First-principles data

Q: What does r2SCAN molecular dynamics give for one impact of a neutral 50 eV Ar atom on bare Si(100)-p(2×2) surface with asymmetric dimers (polar angle 30° from the surface normal, flight line 0.69 Å from Si at the top and 1.27 Å from Si 1.4 Å down from the top, slab temperature 0 K, depth = distance below the highest host atom, negative if above) (remark: one trajectory, not a mean)?
A: The E_kin of the slab at 562.3 fs is 10.25 eV and the E_kin of the slab at 688.3 fs is 8.97 eV.

Q: What does r2SCAN molecular dynamics give for one impact of a neutral 50 eV Ar atom on clean MgO(100) (incident along the normal, aimed at a point 0.1 Å from the middle of the widest gap between the top atoms, on a line that passes 1.40 Å from O at the top and 1.45 Å from Mg at the top, slab at 0 K, depths below the host's highest atom, negative above it) (remark: the total energy wasn't well conserved; one trajectory, not a mean)?
A: The E_kin of the slab at 0.8 fs is 0.00 eV, the E_kin of the slab at 5 fs is 0.00 eV, the E_kin of the slab at 9.2 fs is 0.00 eV, the E_kin of the slab at 13.4 fs is 0.02 eV, the E_kin of the slab at 17.8 fs is 0.58 eV and the E_kin of the slab at 21.8 fs is 4.75 eV.

Task: estimate the r2SCAN molecular dynamics result for one impact of a neutral 50 eV Ar atom on α-cristobalite SiO2(101) with 4.9 single silanols per nm², after adding 2.5 HCl per nm² (incident along the normal, on a line that passes 1.64 Å from O 0.3 Å below the top and 1.97 Å from H at the top, slab at 0 K, depths below the host's highest atom, negative above it) (remark: one trajectory, not a mean).
Answer: E_kin of the slab at 0.8 fs 0.00 eV, E_kin of the slab at 5 fs 0.00 eV, E_kin of the slab at 9.2 fs 0.00 eV, E_kin of the slab at 13.4 fs 0.00 eV, E_kin of the slab at 17.6 fs 0.01 eV and E_kin of the slab at 21.8 fs 0.17 eV

Task: estimate the r2SCAN molecular dynamics result for one impact of a neutral 50 eV Ne atom on HfO2(-111) (monoclinic, fluorinated, 18.3 F/nm²) (perpendicular incidence, target point 0.1 Å from the highest Hf, line 0.54 Å from F lying 1.8 Å above the top and 0.10 Å from Hf lying at the top, substrate at 0 K, depth zero at the host's highest atom and negative above it) (remark: one trajectory, not a mean).
Answer: E_kin of the slab at 263.6 fs 10.19 eV